Calculations on N incorporated on the O sublattice ($\mathrm{N_{O}}$) (site 3 of 3) in V$_2$O$_5$ (P2$_1$/c) (5% N) with HSE06+D3(BJ) yield a theoretical energy gap between occupied and unoccupied states of 2.408 eV, a net μ$_{spin}$ per cell of 1 Bohr magnetons and a largest on-site spin moment of 0.648 Bohr magnetons.
Calculations on a slab cut parallel to the (110) plane of BaSr$_2$Zn (about 8 Å thick (on the ordered crystal's own axes), with K for the outermost Ba) with HSE12s+SOC yield a work function Φ of 2.51 eV.
With DFT (PBEsol), we obtain for a (110) film of Fe5O8 (about 10 Å thick, with Se for the outermost O) a work function Φ of 5.51 eV.
With hybrid DFT (HSE06), we obtain for the (11-20) surface of Cs$_2$KI$_3$ (P-3m1) (7.9 Å film) a theoretical smallest valence-to-conduction band gap at the same k-point of 4.174 eV.
Calculations on the (0001) surface of Co3Ga2Al2 (R-3m) (12.8 Å film) with HISS yield an average DOS within approximately ±0.2 eV of the Fermi level of 0.562 states/eV per atom.
Calculations on the (110) surface of Ru$_2$RhNi$_2$Al$_5$ (P4mm) (6.3 Å film) with hybrid DFT (HSE06) yield a theoretical E$_{gap}$ of 0.00 eV.
With PET-MAD-S 1.6 (machine-learned potential), we obtain for a neutral In-on-Ag antisite defect ($\mathrm{In_{Ag}}$) in Ca$_2$AgIn (Fm-3m) (32-atom cell, from the pure elements) a defect formation energy of -0.59 eV.
Calculations on the (010) surface of Zr$_2$NiS$_4$ (Cm) (7.3 Å film) with DFT (r2SCAN) yield a theoretical E$_{gap}$ of 0.70 eV.
With DFT (r2SCAN), we obtain for the neutral N interstitial ($\mathrm{N_{i}}$) in NbAu$_2$Zn$_3$ (P4/mmm) (24-atom cell) a largest displacement magnitude among host-lattice atoms of 0.152 angstrom.
Calculations on Ca incorporated on the La sublattice ($\mathrm{Ca_{La}}$) (next to 6 La, 2 Mg and 6 Zn) in MgLa$_4$Zn$_3$ (Pmmm) (1 in 16) with DFT (r2SCAN) yield a lattice parameter a of 3.802 angstrom, a b lattice parameter of 5.369 angstrom, a c of 10.74 angstrom, an average distance from the impurity site to the 14 nearest atoms of 3.491 angstrom and a ΔV/V (per-atom volumes) of -0.462 %.
With vdW-DF3-opt2, we obtain for the (110) surface of Ti$_2$FePtSb$_2$ (I-42d) (8.5 Å film) a theoretical E$_{gap}$ of 0.23 eV.
With PET-MAD-S 1.6 (machine-learned potential), we obtain for the (110) surface of LiNi$_2$Si (Fm-3m) (7.7 Å film) an E$_{surf}$ of 1.42 J m-2.
With HSEsol, we obtain for the (100) surface of Sc2Se2Te (Immm) (5.9 Å film) a theoretical smallest valence-to-conduction band gap at the same k-point of 0.894 eV.
Calculations on the (110) surface of IrNiO$_4$ (I4$_1$md) (4.4 Å film) with DFT (r2SCAN) (remark: doubtful: the cell isn't fully relaxed) yield an E$_{surf}$ of 1.70 J m-2.
With PET-MAD-S 1.6 (machine-learned potential), we obtain for InSb$_2$Te$_3$Se (Pm) (remark: doubtful: it includes the strain energy of another functional's geometry) a ΔH$_{mix}$ relative to InSb$_2$Te$_4$ (R-3m) and InSb$_2$Se$_4$ (R-3m) of 4.732 meV per atom.
With DFT-LDA, we obtain for S substituting for Te in CsLaTe2 (R-3m) (1 in 14) (remark: doubtful: it includes the strain energy of another functional's geometry) a substitutional energy of -0.81 eV.
With hybrid DFT (HSE06), we obtain for Ca substituting for Sr (12-fold site) in Sr3Zn2Sn2 (C2/m) (1 in 15) an average DOS within approximately ±0.4 eV of the Fermi level of 0.344 states/eV per atom.
Calculations on In$_3$B$_2$P$_2$As$_3$ (Cm) with BLYP yield an average DOS within approximately ±0.4 eV of the Fermi level of 0.050 states/eV per atom.
With DFT-LDA, we obtain for As substituting for N in HfNH (F-43m) (12.5% As) a theoretical maximum gap around the Fermi energy of 1.199 eV and a theoretical energy gap between occupied and unoccupied states of 1.199 eV.
Calculations on Sb incorporated on the Se sublattice ($\mathrm{Sb_{Se}}$) in chalcopyrite AgAlSe$_2$ (I-42d) (1 in 16) with DFT (r2SCAN) yield a substitutional energy of 2.31 eV.
With hybrid DFT (HSE06), we obtain for the neutral B interstitial ($\mathrm{B_{i}}$) in MoSi (P4/nmm) (32-atom cell, Mo-rich) (remark: doubtful: it includes the strain energy of another functional's geometry) a defect formation energy of 0.98 eV.
Calculations on a sheet of Zr2TiS4Se2 (Cm) (2 layers) with HSE03 (remark: doubtful) yield an ionization potential of 6.25 eV.
With HISS, we obtain for Mg$_4$La$_2$PtAg (Amm2) an average DOS within approximately ±0.2 eV of the Fermi level of 0.413 states/eV per atom.
With DFT (r2SCAN), we obtain for Mn substituting for Ni in Zr4NiGa (I422) (1 in 4) an average DOS within approximately ±0.4 eV of the Fermi level of 1.058 states/eV per atom, an electron spin polarization in an energy window around E$_F$ of -0.12 %, a net μ$_{spin}$ per cell of 2.263 Bohr magnetons and a largest on-site spin moment of 3.364 Bohr magnetons.